Calculated properties

the trigonal ordered Cd0.5Zn0.5S(11-20) surface [P3m1] (thickness t = 3.9 Å) was studied in PBE+D3, where its ionization potential (IP) equals 6.14 eV.